r²SCAN gives NiZnAs (F-43m) an E_f of -0.26 eV atom⁻¹.
r²SCAN predicts that a neutral Va_O center in trigonal Lu2WO6 (P321, #150) has a vacancy-induced change in total magnetic moment of 0.00 μ_B.
HSE06 with spin-orbit coupling where it matters, at 300 K gives calcite-type InBO3 (R-3c, #167) a HSE06 electron DOS mass of 0.47 mₑ.
r2SCAN+U+rVV10 predicts that monoclinic NaCaPbBiMn6O16 (Pm, #6) (remark: the magnetic order is undecided) has a max. atomic moment of 2.62 μ_B, a Js of 0.68 T and an energy by which FM order is favored over the best competing order of 0.0 meV per magnetic atom.
r2SCAN+U predicts that triclinic Ba4AgMo5O20 (P-1, #2) has a density of 5.00 g cm⁻³ and an energy above the convex hull of competing phases of 30 meV/atom.
GGA-PBEsol predicts that trigonal Cu2Zn2Ge (P-3m1, #164) has a B0 of 110 GPa.
r²SCAN predicts that orthorhombic NbSi (Pnma, #62) has a density of 6.54 g cm⁻³, an energy above the convex hull of competing phases of 60 meV/atom, a cohesive energy of 6.14 eV atom⁻¹ and a N(EF) of 0.54 per eV per atom.
r2SCAN+U+rVV10 predicts that monoclinic Co2O3 (C2/m, #12) has a density of 5.29 g cm⁻³ and an energy above the convex hull of competing phases of 292 meV/atom. As measured, Co2O3 (phase not stated) has a density of 5.18 g/cm³ (given as specific gravity).
r²SCAN gives tetragonal AcNbO4 (I41/a, #88) a V/N of 15.3 Å³ per atom.
r²SCAN predicts that tetragonal TaMoO4 (I41md, #109) has a max. atomic moment of 1.53 μ_B, a Js of 0.00 T and an energy by which FM order is favored over the best competing order of -45 meV per magnetic atom.
RPBE gives the (0001) surface of K2Au3Si4O8 (P6/mmm) (remark: on the K side of (0001), next to Au and K) a dissociative adsorption barrier of gas-phase H2 (RPBE) of 1.61 eV, a DFT-RPBE transition state energy for dissociative chemisorption of H2 of 1.61 eV and a RPBE dissociative adsorption energy of H2 (adjacent fragments) of 1.16 eV.
HSE06 (on a learned potential's structures, which DFT didn't relax again where its forces were small, with any size correction from that potential's own relaxations, and in HSEsol's lattice) gives cubic Mg2As2O7 (Fd-3m, #227) (ion: Cu, by: interstitial, directions: 1) a copper interstitial migration energy along the most favorable pathway (HSE06) of 2.25 eV.
r2SCAN+rVV10 predicts that Pa2CF (R-3m) has an E_f of -1.44 eV atom⁻¹.
r²SCAN gives rhombohedral K12BiNb3O16 (R3m, #160) a density of 3.79 g cm⁻³, an energy above the convex hull of competing phases of 35 meV/atom and a cohesive energy of 4.53 eV atom⁻¹.
band alignment in G0W0 (on r2SCAN's bands) gives the (010) surface of BaTiN2 (Pbca) an ionization energy (G0W0) of 2.53 eV and a depth of the G0W0 quasiparticle conduction band edge below the vacuum level of -0.24 eV.
r²SCAN gives Zr3V2Sn3N (P63/mcm) a net magnetic moment μ of 0.00 μ_B/atom.